Calculated properties

We ran DFT-HSE06 on the Ti₈Ta₆Al(0001) surface [#148] (film 11.2 angstroms in thickness) and found that its electronic density of states near the Fermi level (within about 0.2 eV) is 0.831 states/eV per atom. When the Pd₂In(110) surface [#12] (film 11.1 angstroms in thickness) is calculated with DFT-r2SCAN, the electronic density of states near the Fermi level (within about 0.2 eV) is 0.364 states/eV per atom.